First-principles data

| compound | space group | case | theory | result |
|---|---|---|---|---|
| Na2CaSnSTe3 | Cm, No. 8 | +3% biaxial strain in the (100) plane | PBEsol | computed VBM–CBM gap 0.9 eV |
| ordered W0.5Mo0.5Se1.75S0.25 | P1, No. 1 | - | r2SCAN+D3(BJ) | average bond length from S to its 3 closest atoms 2.407 Å |
| In2Ga3P3S3 | Pmm2, No. 25 | - | r2SCAN | average electron effective mass 0.18 m0 |
| RhAl3 | Pmmn | - | PET-OMat-S (machine-learned potential) | Hill-averaged shear modulus GH 36.72 GPa; Young's modulus (Voigt–Reuss–Hill average) 99.63 GPa; energy difference ΔE with respect to the P63/mmc phase 89.66 meV/atom; Poisson's ratio (Voigt–Reuss–Hill average) 0.356; polycrystalline longitudinal sound velocity 5.638 km s⁻¹; isotropic aggregate VS 2.663 km s⁻¹ |
| Ba2GaVO6 | Fm-3m, No. 225 | on the lattice of Ba2GaTaO6 | r2SCAN | mean NN distance 2.137 Å; average nearest-neighbor distance at the 6-coordinate V site 1.939 Å |
| ordered TlAuSe1.5S0.5 | Amm2, No. 38 | +2.4% uniaxial strain along [010], other dimensions held | r2SCAN | computed VBM–CBM gap 0.0 eV |
| VHfWC3 | P-3m1, No. 164 | - | PBEsol | incompressibility 315 GPa |
| RbKPdBr4 | Pmmm, No. 47 | at 1.5 GPa | r2SCAN | lowest zone-centre optic mode frequency (negative when imaginary) 63.13 1/cm |